Simulation summary

HSE06 gives Lu_Hf-W_Hf in m-hafnium(IV) oxide (charge 0, spin 1/2, about C1 symmetry, nucleus: O with 1 W at 1.92 Å, 1 Hf at 2.10 Å and 1 Lu at 2.32 Å, 1.92 Å from the atom with the most spin) a ¹⁷O hyperfine coupling (Axx + Ayy + Azz)/3 of 0.50 MHz, an anisotropic ¹⁷O hyperfine coupling constant b (A∥ = a + 2b) of -7.13 MHz, an electric quadrupole interaction constant eQV_zz/h of O-17 of -3.07 MHz, a ηQ of 0.61, a Voronoi spin population of the atom of 0.041 electrons and a net p-electron spin within the atom's projector augmented-wave sphere of 0.017 electrons.
r2SCAN on HSE06 geometries gives the point defect Ru_Zr in baddeleyite (zirconium(IV) oxide) (charge 0, spin 1, about C1 symmetry, nucleus: O with 1 Ru at 1.89 Å and 2 Zr at 2.11 to 2.21 Å, 1.89 Å from the atom with the most spin) (remark: in a test radical the isotropic part was over 25% off the all-electron value) a ¹⁷O hyperfine coupling (Axx + Ayy + Azz)/3 of -11.8 MHz and an anisotropic ¹⁷O hyperfine coupling constant b (A∥ = a + 2b) of 7.23 MHz.
r2SCAN on HSE06 geometries predicts that N_O-Zn_Al in corundum (aluminum(III) oxide) (charge 0, spin 1, about C1 symmetry, nucleus: O with 4 Al at 1.86 to 1.99 Å, 2.61 Å from the atom with the most spin) (remark: in a test radical the isotropic part was over 25% off the all-electron value) has a ¹⁷O hyperfine coupling (Axx + Ayy + Azz)/3 of -6.78 MHz and an anisotropic ¹⁷O hyperfine coupling constant b (A∥ = a + 2b) of -4.83 MHz.
DD-PBE0 on HSE06 geometries gives the point defect Pb_Ga in β-gallium sesquioxide in C2/m (charge 0, spin 1/2, on the Ga site with 6 O at a mean 2.00 Å, about Cs symmetry, nucleus: O with 2 Ga at 1.81 Å and 1 Pb at 2.19 Å, 2.19 Å from the atom with the most spin) (remark: this charge is never the stable one) a ¹⁷O hyperfine coupling (Axx + Ayy + Azz)/3 of -120 MHz, an anisotropic ¹⁷O hyperfine coupling constant b (A∥ = a + 2b) of -16.3 MHz, an electric quadrupole interaction constant eQV_zz/h of O-17 of 6.42 MHz and a Voronoi spin population of the atom of 0.105 electrons.
DD-PBE0 on HSE06 geometries predicts that the point defect Pt_Hf in ordered Hf₀.₅Zr₀.₅O₂ in Pc (polar orthorhombic phase, Hf and Zr in alternate (001) planes, charge -3, spin 1/2, about C1 symmetry, nucleus: O with 2 Zr at 2.08 to 2.13 Å and 1 Hf at 2.14 Å, 2.71 Å from the atom with the most spin) (remark: this charge is never the stable one) has a ¹⁷O hyperfine coupling (Axx + Ayy + Azz)/3 of -9.03 MHz, an anisotropic ¹⁷O hyperfine coupling constant b (A∥ = a + 2b) of -1.28 MHz, an electric quadrupole interaction constant eQV_zz/h of O-17 of -1.37 MHz and a Voronoi spin population of the atom of 0.012 electrons.